Simulation summary

PBEsol on HSE06 geometries gives Rh on Zr's site in monoclinic ZrO2 (space group P21/c) (charge 0, spin 1/2, about C1 symmetry, nucleus: O with 1 Rh at 1.97 Å and 2 Zr at 2.17 to 2.21 Å, 1.97 Å from the atom with the most spin) an isotropic ¹⁷O hyperfine constant A_iso of -4.83 MHz, an axial component of the ¹⁷O hyperfine tensor, (A∥ − A_iso)/2 of -20.7 MHz, a ¹⁷O NQCC of -5.28 MHz and an integrated spin magnetization in the atom's Voronoi volume of 0.136 electrons.
DFT (PBEsol) gives a perfect crystal of fcc Cu (pulled normal to (22-1) at 0 K with the lateral lattice held and no shear, in its smallest cell, which allows no slip, tension positive) a normal stress at 0% strain of 0.1 GPa, a normal stress at 3% strain of 7.0 GPa, a normal stress at 6% strain of 12.4 GPa, a normal stress at 9% strain of 16.7 GPa, a normal stress at 12% strain of 19.9 GPa and a normal stress at 15% strain of 21.9 GPa.
PBE0-D3(BJ)//ωB97X-D3(BJ) predicts that the gas-phase ion-pair formation e⁻ + CoF(iPr-amd) → CoF⁻ + iPr-amd⁺ (rearranged) + e⁻ (iPr-amd: N,N'-diisopropylacetamidinato) (remark: not checked against measurements) has a thermochemical threshold at 0 K of 8.14 eV.
PBEsol on r2SCAN geometries gives Rh replacing Ti in titanium silicide TiSi (space group Pnma, orthorhombic) (remark: not checked against measurements) a solution energy of Rh relative to bulk Rh and bulk Ti of 1.36 eV.
r2SCAN+rVV10 predicts that a short-circuited TaN(111)/Hf0.5Zr0.5O2(001)/TaN(111) capacitor with a polar Pca2_1 film and Ta-terminated electrodes (8 cation planes thick, ordered alloy, rock-salt TaN strained to fit the film, abrupt single-domain model, polarization counted from cubic fluorite, with 1/2 O added for each outermost cation at its top interface, polarized away from the top interface) (remark: not checked against measurements; an electrode reconstructed) has a zero-field surface-normal polarization of the local structure at mid-thickness (cubic fluorite taken as P = 0) of 64.1 μC cm⁻², an electric displacement D at the film center of 67.0 μC cm⁻² and an out-of-plane strain at the film centre with respect to bulk constrained to the same in-plane lattice of -0.4 %.
B3LYP-D4/C-PCM gives the aqueous cleavage of the B-O bond of B(OH)2-OSi(OH)3 (a cluster model of borosilicate glass) by F⁻ (1 further explicit water, etchant at 1 mol/L, associative path) (remark: this method missed its lab check; with so few waters the barrier may be far off) a ΔG at 25 °C from the lower to the upper of the two points defining the ωB97M-V barrier of 76.2 kJ/mol.
r2SCAN meta-GGA predicts that an O atom (bonded to 1 In and 2 Ga; 2.88 Å from the defect) at an O vacancy (charge +2; the missing O was bonded to 1 In, 1 Ga and 1 Zn; nearest metals Ga at 2.0 Å, Zn at 2.3 Å, In at 2.8 Å, Ga at 3.1 Å and Zn at 3.1 Å) in amorphous In-Ga-Zn oxide (In:Ga:Zn = 1:4:1) (remark: such values missed their lab check; a learned potential made the glass; includes a lasting rearrangement of the glass) has a ¹⁷O quadrupolar coupling constant C_Q of 5.67 MHz and an electric field gradient asymmetry parameter of 0.24.
r2SCAN meta-GGA predicts that P on Ti's site in amorphous Ti35Al15N50 (mean over sites) (remark: not checked against measurements; a learned potential made the glass; some hops don't start from their lowest state; sites were chosen for an easy hop of the host's atom) has an activation barrier for a jump into an adjacent vacant Ti site of 1.04 eV.